hexagonal La2O3, complex of the hydrogen interstitial and an oxygen interstitial (H_i–O_i), charge 0, spin 1/2, about Cs symmetry, nucleus: La with 7 O at 2.30 to 3.00 Å and 1 H at 2.70 Å, 2.54 Å from the atom with the most spin, mean of 2 alike by DFT-HSE06 (remark: this charge is never the stable one; the isotropic part lacks core polarization) → ¹³⁹La Fermi contact hyperfine coupling -24.8 MHz, anisotropic ¹³⁹La hyperfine coupling constant b (A∥ = a + 2b) -0.87 MHz